amorphous InGaZnO4 of low density (4.75 g/cm³), O atom (bonded to 2 In, 1 Ga and 1 Zn; 2.93 Å from the defect) at an O vacancy holding one H (charge -1; as H on metal; the missing O was bonded to 2 In and 1 Zn; nearest metals In at 1.4 Å, In at 2.4 Å, Zn at 2.6 Å, Ga at 3.1 Å and In at 3.7 Å)
functional: r²SCAN
remark: not checked against measurements; a learned potential made the glass; metals trap two of the electrons, and in HSE06 such forms are almost never as stable as charge +1; without the cell's charged background, about 0.2 eV higher per unit of positive charge; with the core hole its sign may differ
initial-state O 1s binding energy relative to the average for oxygen in the defect-free film: -0.18 eV
change in the atom's initial-state O 1s binding energy on introducing the defect: -0.21 eV